Simulation summary

Q: What does PBE give for a neutral H interstitial in β-Li3N (P63/mmc) (24-atom cell) (remark: doubtful: the moment doesn't fit the electron count, so bands are partly filled on this k-mesh)?
A: The computed largest E$_g$ near the Fermi energy is 0.893 eV and the computed highest occupied to lowest unoccupied eigenvalue gap is 0.000 eV.
When undoped Li3N (P6/mmm) is measured, the band gap is 2.2 eV (300 K).